{"formula": "indium silver gallium sulfide In3AgGa4S8", "sg": "#83", "xc": "HSE06", "remark": "doubtful: it includes the strain energy of another functional's geometry", "energy relative to the composition-weighted average of InGaS2 and AgGaS2 in their I4/mcm forms [meV/atom]": 23.5}